PBE run on GaSn3 (Fm-3m), on the lattice of GaPb3 (remark: doubtful) finished: mean density of states in a window of roughly ±0.2 eV centred on EF = 0.717 states/eV per atom, mean magnitude of the group velocity on the Fermi surface = 8.597 10⁵ m/s
LDA run on Y3GaP4 (Pm-3m, no. 221) (remark: doubtful) finished: mean density of states in a window of roughly ±0.2 eV centred on EF = 0.313 states/eV per atom
PBEsol run on Ni3Te2 (P21/m, no. 11), biaxially strained by +0.5% in the (001) plane finished: mean density of states in a window of roughly ±0.2 eV centred on EF = 0.820 states/eV per atom, strain energy = 0.360 meV per atom, half-trace of the in-plane stress tensor (compression negative) = 0.819 GPa
r2SCAN+rVV10 run on BaHfFe2Si2 (P4mm), +1.6% biaxial strain in the (100) plane, other dimensions held finished: mean density of states in a window of roughly ±0.2 eV centred on EF = 0.682 states/eV per atom
LDA run on YSc2InAs4 (I4/mmm, no. 139) finished: mean density of states in a window of roughly ±0.2 eV centred on EF = 0.202 states/eV per atom
PBEsol run on KHgCl3 (Pm-3m, no. 221) finished: mean density of states in a window of roughly ±0.2 eV centred on EF = 0.092 states/eV per atom, shear modulus (VRH average) = 9.56 GPa, Young's modulus E in the Hill approximation = 26.24 GPa, second-order elastic constant C11 = 55.83 GPa, second-order elastic constant C12 = 23.79 GPa, second-order elastic constant C44 = 6.67 GPa
PBEsol run on Ag2AuSn (Pm) finished: mean density of states in a window of roughly ±0.2 eV centred on EF = 0.298 states/eV per atom
PBE run on YCI, sheet, +2.4% equibiaxial in-plane strain finished: mean density of states in a window of roughly ±0.2 eV centred on EF = 0.305 states/eV per atom, strain energy = 7.363 meV per atom, average in-plane stress (tensile positive) = 2.055 N/m
PBE run on ordered W0.75Mo0.25C (Amm2, no. 38) finished: mean density of states in a window of roughly ±0.2 eV centred on EF = 0.168 states/eV per atom
PBEsol run on KCeIrO4 (I4mm, no. 107) (remark: doubtful) finished: mean density of states in a window of roughly ±0.2 eV centred on EF = 0.557 states/eV per atom, spin polarization ratio near the Fermi energy = 65.48 %, max. atomic spin moment ms = 0.236 μ_B
LDA run on AuSbO2 (R-3m, no. 166) (remark: doubtful) finished: mean density of states in a window of roughly ±0.2 eV centred on EF = 0.078 states/eV per atom
PBE run on Cu2Ga2SeSTe2, sheet finished: mean density of states in a window of roughly ±0.2 eV centred on EF = 0.231 states/eV per atom